First-principles data

| compound | space group | method | remark | energy per atom referenced to the P-62m structure [meV per atom] |
|---|---|---|---|---|
| hexagonal BaSb | P6_3/mmc | HSE06 | doubtful: it includes the strain energy of another functional's geometry | 432.4 |
| hexagonal MgYPd | P6_3/mmc | LDA (VWN) | doubtful: it includes the strain energy of another functional's geometry | 87.88 |
| orthorhombic HfRuGe | Ima2 | HSE06 | doubtful: it includes the strain energy of another functional's geometry | -21.10 |
| tetragonal Ca2In | I4/mmm | HSE06 | doubtful: it includes the strain energy of another functional's geometry | 55.36 |